Calculated properties

Within r2SCAN+rVV10 shifted to the HSE06 gap, CaAuScTe3 in Cmcm is found to have a calculated onset above band gap of 0.13 eV, an onset of direct absorption at 10 per μm of 1.99 eV, a direct absorption at 589 nm of 17 per μm and an efficiency of an ideal solar cell 0.5 μm thick by direct absorption of 24.9 %.

Within r²SCAN, Rh3Pt5 in I-4m2 is found to have a shear modulus of 92.5 GPa, a Young's modulus of 246 GPa, a Poisson ratio of 0.33, a density of 18 g/cm³, a hydrostatic bulk modulus of 236 GPa and a universal anisotropy index of 0.33.

Y10Sb3Te3 in P-62m was studied in r2SCAN+rVV10, where its volume equals 27.1 Å³/atom.

Within r2SCAN+rVV10, CsPbAs in R3m is found to have a volume of 37.0 Å³/atom.